[GGA-PBEsol] amorphous SiO2 with a surface OH density of 4.1 nm⁻², band of the Hf-N stretch of N bonded to two C and Hf (mixed with the N-C stretch of CH3 bonded to N; one mode per cell) at the reacting site before the step (O)2Hf(NEtMe)2* + H2O → (O)2Hf(NEtMe)(OH)* + HNEtMe (earlier: Hf(NEtMe)4 binds at O-H and loses NEtMe as HNEtMe, then the grafted group loses NEtMe as HNEtMe to another O-H), 1.5 nm² supercell (remark: one small patch, and a learned potential made the glass): average bond length for the stretching mode = 2.027 Å